* 2H-tungsten diselenide, complex formed by an oxygen dopant on a selenium site and a hydrogen interstitial, 2H polytype, at the measured lattice, charge 0, C3v symmetry, local vibrational mode: the highest of 4, mainly a stretch of O-H: r2SCAN (remark: a nearby empty level may soften the modes too much) harmonic frequency shift on replacing the defect's hydrogen with deuterium -898.5 cm⁻¹, ν(H)/ν(D) (harmonic, H → D at the defect) 1.372, harmonic wavenumber shift Δν on substituting ¹⁸O for ¹⁶O at the defect's oxygen site -11.2 cm⁻¹
* oxygen interstitial (O_i) in the vicinity of the bixbyite In₂O₃(001)–amorphous Al₂O₃ interface, 0.0 Å into the amorphous Al2O3 from interface 2, bonded to 2 Al + 1 O at charge +2, bonded to 4 In at charge -2: r2SCAN (remark: one site in one model; a metastable level in HSE06; the glass itself may hold the carrier; the defect moves or rebonds away from this site; its depth differs with its charge; the same calculation in HSE06 missed its lab check) position of the -1/-2 defect level above the bixbyite In₂O₃ valence band maximum 1.47 eV
* an O vacancy in amorphous In-Al-Zn oxide (In:Al:Zn = 3:1:2), mean over sites: DD-PBE0 (remark: a learned potential made the glass; leaves out levels buried in the valence band, so may be too shallow; some of its traps are shallow in r2SCAN, and may ionise in a larger cell) position of the filled Kohn-Sham defect state relative to the CBM, q = 0 -2.04 eV
* zirconium disilicide (ZrSi₂) in Cmcm, beryllium diffusing by the vacancy mechanism, on Si's site, paired with a vacancy of Si, axes c < a < b: optB86b-vdW on r2SCAN geometries (remark: not checked against measurements) solute–vacancy binding energy (positive = attractive) -0.24 eV
* monoclinic HfO2(010) between TiN(001) electrodes, O atom (bonded to 3 Hf at 2.08 to 2.16 Å and 1 Ti at 2.23 Å; 2.9 Å from the defect's centre; 2.2 Å into the monoclinic HfO2(010) from the electrode's outer plane) at an O vacancy (2.2 Å into the monoclinic HfO2(010) from the electrode's outer plane) in a stack: r2SCAN ΔSCF (remark: atoms' shifts narrowly missed their lab check; one small model of the interface; the stack has a lower, rebuilt form; the oxide's binding energies are probably too high) O 1s BE (vs. E_F, calibrated to one measured line) 531.57 eV
* purple plague (AuAl₂) in Fm3̄m, freestanding 0.64 nm thick membrane with (110) surface orientation, made, 3 atomic layers, 300 K, current along [1-10]: PBEsol on rescaled r2SCAN geometries (remark: not checked against measurements) ballistic conductance per unit width at E − E_F = -0.2 eV 6.23 G₀/nm, ballistic conductance per unit width at E − E_F = -0.1 eV 6.18 G₀/nm, ballistic conductance per unit width at E − E_F = +0.1 eV 6.27 G₀/nm, ballistic conductance per unit width at E − E_F = +0.2 eV 6.60 G₀/nm
* iridium (Ir) in Fm3̄m, rhodium diffusing by the vacancy mechanism, on Ir's site, paired with a vacancy of Ir: optB86b-vdW on r2SCAN geometries (remark: the same calculation in r2SCAN missed its lab check on differences between solutes) activation energy of diffusion with equilibrium vacancies 4.31 eV, diffusion activation energy at constant vacancy concentration 2.56 eV
* amorphous mixed oxide of indium, gallium and zinc in the atomic proportions 4:2:3, O atom (bonded to 1 In, 1 Ga and 1 Zn; 3.17 Å from the defect) at an O vacancy (charge +2; the missing O was bonded to 1 In, 1 Ga and 1 Zn; nearest metals In at 2.3 Å, Zn at 2.7 Å, Zn at 2.7 Å, Ga at 3.2 Å and Ga at 3.4 Å): r2SCAN (remark: such values missed their lab check; a learned potential made the glass; includes a lasting rearrangement of the glass) ¹⁷O C_Q 4.48 MHz, quadrupolar asymmetry parameter η_Q 0.60